Calculated properties

We ran CHGNet 0.3.0 (machine-learned potential) on MgZnPbSnS4 in P2/m (remark: without LO-TO splitting) and found that its highest phonon wavenumber at q = 0 (without LO–TO splitting) is 268 cm^-1.
We ran mBEEF on Ga2Y2ScN5 in R3m, #160 (remark: doubtful) and found that its direction-averaged hole mass m_h (harmonic mean) is 0.682 mₑ.